DFT results

[HSE12] BaTeSe2 (space group #15), (001)-oriented surface, 10.8 Å thick film: theoretical direct gap E_g,dir = 1.603 eV
[hybrid DFT (HSE06)] La2W2O9 (space group P-1), Pb substituting for La (site 2 of 2), 1 in 4: theoretical widest gap in the density of states around E_F = 2.892 eV, theoretical ε(lowest unoccupied) − ε(highest occupied) = 0.000 eV
[r2SCAN+rVV10] TcAg2Br6 (space group #148): unit cell dimension a = 6.854 Å, lattice parameter c = 17.22 Å, density = 5.640 g/cm^3, mean NN distance = 2.569 Å, average layer-to-layer distance = 5.741 Å
[hybrid DFT (HSE06)] Ni4Co2Zr, (101)-cut slab, with a thickness of about 11 Å, orientation given in the ordered crystal's own axes: electronic DOS in a window of about ±0.2 eV centered on the Fermi energy = 0.369 states/eV per atom, spin polarization around the Fermi energy = -20.00 %, max. atomic spin moment m_s = 2.307 μB